Calculated properties

At the r²SCAN+rVV10 level, Sn2GeSe6 (space group R-3, rhombohedral) (remark: doubtful: it includes the strain energy of another functional's geometry) shows a formation energy per atom of -0.35 eV/atom.